AcHf2N3 (P-3m1); r²SCAN, for the best-conducting or the mean polarisation (remark: above a zero of ε1 at 2.60 eV that is too damped to count); E$_{pl}$ of the lowest plasmon mode (best-conducting or average polarization): 13.97 eV
ilmenite-type ZnTiO$_{3}$; PBE0; calculated smallest direct gap: 5.64 eV; theoretical density: 5.20 g/cm³; energy relative to competing phases: 24 meV atom⁻¹; vs lab value: band gap = 3.06 eV, density = 5.16 g/cm³